Computed values

ωB97M-V//ωB97X-D3(BJ) run on reaction As(OH)3⁺(g) → As(OH)2⁺(g) + OH(g) (remark: not checked against measurements) finished: dissociation energy (T = 0 K) = 1.54 eV
ωB97M-V//ωB97X-D3(BJ) run on the gas-phase dissociation GaCl2(dmp)⁺ → GaCl2 + dmp⁺ (rearranged), dmp: 3-dimethylaminopropyl (remark: not checked against measurements) finished: dissociation energy (T = 0 K) = 0.57 eV
ωB97M-V//ωB97X-D3(BJ) run on the gas-phase dissociation HOI⁺ → IO + H⁺ (remark: not checked against measurements) finished: dissociation energy (T = 0 K) = 7.95 eV
ωB97M-V//ωB97X-D3(BJ) run on gas-phase dissociation Rh(C5Me5)(CO)2⁺ → Rh(C5Me5)(CO)⁺ + CO (remark: not checked against measurements) finished: dissociation energy (T = 0 K) = 1.54 eV